Calculated properties

GaBNP [P3m1] | PBEsol (remark: without LO-TO splitting) | top optical phonon: 884 cm-1
SnSi7C8 [Pm] | PET-OMAD-S+D3(BJ) (machine-learned potential) (remark: without LO-TO splitting) | top optical phonon: 920 cm-1
Hg3BN3 [P4/mmm] | PET-OMat-S (machine-learned potential) (remark: without LO-TO splitting) | top optical phonon: 1612 cm-1
GeSi2C2Sn [Imm2] | PET-OMat-S (machine-learned potential) (remark: without LO-TO splitting) | top optical phonon: 843 cm-1